First-principles data

| compound | functional | remark | refractive index at 1550 nm |
|---|---|---|---|
| amorphous Ge₃₄Se₃₉Te₂₇ | r2SCAN with HSE06's shift | a learned potential made the glass | 3.142 |
| amorphous Ge₂₈Sb₉Te₆₃ | r2SCAN with HSE06's shift | a learned potential made the glass | 4.838 |